Calculated properties

the step c-[CH<sub>2</sub>CH<sub>2</sub>CHCHCH](ad) → CpH(ad) + H(ad) on the (110) facet of W was studied in rev-vdW-DF2, where its C-H distance in the transition state (breaking bond) equals 1.47 Å, its magnitude of the transition state's imaginary frequency (rigid slab) equals 824 cm-1, its net Bader charge on the adsorbate in the transition state equals -1.03 e and its zero-point correction to the forward barrier equals -0.09 eV.

An ordered monolayer of the sulfonic acid C4H10O3S (R-SO3H → RSO3* + H*, R = butyl, H* on a surface anion) on bare (0001)-oriented α-Al<sub>2</sub>O<sub>3</sub> substrate (5.11 molecules/nm², 1 per cell) was studied in BEEF-vdW on rev-vdW-DF2 geometries (remark: not checked against measurements), where its reaction energy per molecule (from the uncoated surface and the gas, negative if favourable) equals -2.14 eV.